First-principles data

Compound, System, Theory, Remark, Initial-state ΔBE(In 1s) vs. the In mean in the defect-free film [eV], "Initial-state contribution to the In 1s binding energy shift, referenced to the same atom with no defect present [eV]"
amorphous In-Ga-Zn-O (In:Ga:Zn = 2:1:2), "In atom (bonded to 6 O; 2.67 Å from the defect) at interstitial H (charge +1; as a hydroxyl; nearest metals In at 2.6 Å, In at 2.7 Å, Zn at 2.7 Å, Zn at 2.8 Å and Zn at 3.0 Å)", DFT-r2SCAN, "not checked against measurements; a learned potential made the glass; without the cell's charged background, about 0.2 eV higher per unit of positive charge; with the core hole its sign may differ", -0.39, 0.12
amorphous In-Ga-Zn-O (In:Ga:Zn = 2:3:1), "In atom (bonded to 5 O and 1 H; to 5 O without the defect; 2.06 Å from the defect) at interstitial H (charge -1; as H on metal; nearest metals In at 1.8 Å, In at 2.1 Å, Ga at 2.9 Å, In at 3.0 Å and Ga at 3.4 Å)", DFT-r2SCAN, "not checked against measurements; a learned potential made the glass; usually not the lowest form at this charge; without the cell's charged background, about 0.2 eV higher per unit of positive charge; with the core hole its sign may differ", 0.00, -0.10
amorphous In-Ga-Zn-O (In:Ga:Zn = 2:1:1), "In atom (with a share of the trapped electrons; neighbours O at 2.09, 2.13, 2.18 and 2.41 Å; nearest metal In at 2.86 Å; 1.47 Å from the defect) at an O vacancy (charge 0; the missing O was bonded to 3 In and 1 Ga; nearest metals In at 1.5 Å, In at 1.9 Å, Ga at 2.4 Å, In at 2.8 Å and Zn at 3.2 Å)", DFT-r2SCAN, not checked against measurements; a learned potential made the glass; includes a lasting rearrangement of the glass; with the core hole its sign may differ, 0.31, 0.57
amorphous In-Zn-O with In:Zn = 1:1, "In atom (bonded to 6 O; 3.48 Å from the defect) at interstitial H (charge -1; as a hydroxyl; nearest metals In at 2.6 Å, In at 2.6 Å, Zn at 2.7 Å, In at 2.7 Å and In at 2.9 Å)", DFT-r2SCAN, "not checked against measurements; a learned potential made the glass; it may ionize in a larger cell; metals trap two of the electrons, and in HSE06 such forms are almost never as stable as charge +1; without the cell's charged background, about 0.2 eV higher per unit of positive charge; with the core hole its sign may differ", -0.01, -0.05
amorphous InGaZnO4, "In atom (bonded to 4 O and 1 H; to 5 O without the defect; 1.84 Å from the defect) at an O vacancy holding two H (charge 0; as two H on metals; the missing O was bonded to 2 In, 1 Ga and 1 Zn; nearest metals In at 2.1 Å, Zn at 2.2 Å, Ga at 2.3 Å, In at 2.6 Å and Zn at 3.0 Å)", DFT-r2SCAN, not checked against measurements; a learned potential made the glass; with the core hole its sign may differ, -0.54, -0.13
amorphous In-Ga-O with In:Ga = 3:1, "In atom (bonded to 6 O; 3.66 Å from the defect) at an O vacancy holding two H (charge +2; as one H on metal and a hydroxyl; the missing O was bonded to 2 In and 2 Ga; nearest metals Ga at 2.0 Å, In at 2.2 Å, Ga at 2.2 Å, In at 2.7 Å and Ga at 3.4 Å)", DFT-r2SCAN, "not checked against measurements; a learned potential made the glass; without the cell's charged background, about 0.2 eV higher per unit of positive charge; with the core hole its sign may differ", -0.30, 0.04
amorphous In2O3, "In atom (with a share of the trapped electrons; neighbours O at 2.09, 2.16, 2.24 and 2.26 Å; nearest metal In at 3.11 Å; 2.04 Å from the defect) at an O vacancy (charge 0; the missing O was bonded to 3 In; nearest metals In at 1.7 Å, In at 2.0 Å, In at 2.6 Å, In at 3.8 Å and In at 3.8 Å)", DFT-r2SCAN, not checked against measurements; a learned potential made the glass; it may ionize in a larger cell; with the core hole its sign may differ, 0.40, 0.30
amorphous In-Ga-Zn-O (In:Ga:Zn = 4:2:3), "In atom (with a share of the trapped electrons; neighbours O at 2.06, 2.09 and 2.24 Å; nearest metal Ga at 2.66 Å; 3.84 Å from the defect) at an O vacancy holding one H (charge -1; as H on metal; the missing O was bonded to 2 In and 1 Ga; nearest metals Ga at 1.7 Å, In at 2.1 Å, Zn at 2.7 Å, In at 3.4 Å and Zn at 3.5 Å)", DFT-r2SCAN, "not checked against measurements; a learned potential made the glass; it may ionize in a larger cell; metals trap two of the electrons, and in HSE06 such forms are almost never as stable as charge +1; includes a lasting rearrangement of the glass; without the cell's charged background, about 0.2 eV higher per unit of positive charge; with the core hole its sign may differ", 0.02, 0.25
amorphous In-Ga-Zn oxide (In:Ga:Zn = 3:2:1), "In atom (bonded to 5 O; 2.63 Å from the defect) at an O vacancy (charge +2; the missing O was bonded to 4 In; nearest metals In at 2.4 Å, In at 2.6 Å, In at 2.6 Å, In at 2.7 Å and Ga at 3.8 Å)", DFT-r2SCAN, "not checked against measurements; a learned potential made the glass; without the cell's charged background, about 0.2 eV higher per unit of positive charge; with the core hole its sign may differ", 0.32, 0.35
amorphous In-Ga-Zn-O (In:Ga:Zn = 10:1:1), "In atom (bonded to 5 O; 3.28 Å from the defect) at an O vacancy (charge +2; the missing O was bonded to 3 In and 1 Zn; nearest metals In at 2.5 Å, In at 2.5 Å, In at 2.6 Å, Zn at 2.7 Å and In at 3.3 Å)", DFT-r2SCAN, "not checked against measurements; a learned potential made the glass; without the cell's charged background, about 0.2 eV higher per unit of positive charge; with the core hole its sign may differ", -0.13, -0.25
amorphous In-Ga oxide (In:Ga = 1:1), "In atom (bonded to 6 O; 3.14 Å from the defect) at interstitial H (charge -1; as a hydroxyl; nearest metals Ga at 2.5 Å, In at 2.7 Å, Ga at 2.8 Å, In at 3.1 Å and Ga at 3.3 Å)", DFT-r2SCAN, "not checked against measurements; a learned potential made the glass; it may ionize in a larger cell; metals trap two of the electrons, and in HSE06 such forms are almost never as stable as charge +1; includes a lasting rearrangement of the glass; without the cell's charged background, about 0.2 eV higher per unit of positive charge; with the core hole its sign may differ", 0.05, -0.26
amorphous In-Ga-Zn-O (In:Ga:Zn = 5:1:3), "In atom (neighbours O at 2.06, 2.15, 2.18, 2.20 and 2.23 Å; nearest metal Zn at 2.95 Å; 3.83 Å from the defect) at interstitial H (charge +1; as a hydroxyl; nearest metals Zn at 2.3 Å, In at 2.6 Å, In at 2.7 Å, In at 2.8 Å and In at 2.9 Å)", DFT-r2SCAN, "not checked against measurements; a learned potential made the glass; without the cell's charged background, about 0.2 eV higher per unit of positive charge; with the core hole its sign may differ", -0.08, 0.33
amorphous In-Ga-Zn-O (In:Ga:Zn = 3:1:1), "In atom (bonded to 6 O; to 5 O without the defect; 2.65 Å from the defect) at interstitial H (charge -1; as a hydroxyl; nearest metals Zn at 2.5 Å, Ga at 2.5 Å, Zn at 2.5 Å, In at 2.6 Å and In at 2.8 Å)", DFT-r2SCAN, "not checked against measurements; a learned potential made the glass; it may ionize in a larger cell; metals trap two of the electrons, and in HSE06 such forms are almost never as stable as charge +1; includes a lasting rearrangement of the glass; without the cell's charged background, about 0.2 eV higher per unit of positive charge; with the core hole its sign may differ", 0.35, -0.16
amorphous In-Zn oxide (In:Zn = 2:1), "In atom (bonded to 5 O; 2.77 Å from the defect) at an O vacancy holding two H (charge 0; as two H on metals; the missing O was bonded to 4 In; nearest metals In at 2.1 Å, In at 2.2 Å, In at 2.7 Å, In at 3.0 Å and In at 3.5 Å)", DFT-r2SCAN, not checked against measurements; a learned potential made the glass; the structure isn't a minimum in HSE06; with the core hole its sign may differ, 0.06, 0.16
amorphous In-Ga-Zn-O (In:Ga:Zn = 5:1:6), "In atom (bonded to 5 O; 2.71 Å from the defect) at an O vacancy (charge 0; the missing O was bonded to 1 In, 1 Ga and 1 Zn; nearest metals Zn at 1.5 Å, Ga at 1.7 Å, In at 2.7 Å, Zn at 3.2 Å and Zn at 3.4 Å)", DFT-r2SCAN, not checked against measurements; a learned potential made the glass; it may ionize in a larger cell; with the core hole its sign may differ, 0.28, -0.07
amorphous In-Ga-Zn oxide (In:Ga:Zn = 1:1:2), "In atom (bonded to 6 O; 3.75 Å from the defect) at an O vacancy (charge 0; the missing O was bonded to 1 In and 3 Zn; nearest metals In at 1.6 Å, Zn at 1.8 Å, Zn at 2.3 Å, Zn at 2.4 Å and Ga at 3.6 Å)", DFT-r2SCAN, not checked against measurements; a learned potential made the glass; with the core hole its sign may differ, 0.17, 0.14
amorphous In-Ga-Zn oxide (In:Ga:Zn = 3:1:2), "In atom (bonded to 6 O; 3.68 Å from the defect) at an O vacancy (charge +2; the missing O was bonded to 1 In, 2 Ga and 1 Zn; nearest metals Zn at 2.0 Å, In at 2.1 Å, Ga at 2.2 Å, Ga at 2.3 Å and In at 3.7 Å)", DFT-r2SCAN, "not checked against measurements; a learned potential made the glass; includes a lasting rearrangement of the glass; without the cell's charged background, about 0.2 eV higher per unit of positive charge; with the core hole its sign may differ", 0.13, 0.38
amorphous In-Zn-O with In:Zn = 1:2, "In atom (with a share of the trapped electrons; neighbours O at 2.10, 2.30 and 2.33 Å; nearest metal Zn at 2.58 Å; 3.13 Å from the defect) at interstitial H (charge -1; as a hydroxyl; nearest metals Zn at 2.3 Å, Zn at 2.4 Å, Zn at 2.5 Å, In at 2.8 Å and Zn at 3.0 Å)", DFT-r2SCAN, "not checked against measurements; a learned potential made the glass; metals trap two of the electrons, and in HSE06 such forms are almost never as stable as charge +1; without the cell's charged background, about 0.2 eV higher per unit of positive charge; with the core hole its sign may differ", 0.47, 0.28